| formula | space group | theory | remark | result |
|---|---|---|---|---|
| trigonal Pb3Zn3Se5Te | P3m1, No. 156 | r2SCAN meta-GGA | - | electron effective mass 0.84 electron masses |
| trigonal InGa5P3As3 | P3m1, No. 156 | DFT (PBEsol) | doubtful: the gap is so narrow that the bands may be inverted | hole mass (harmonic mean over directions) 0.148 m_e |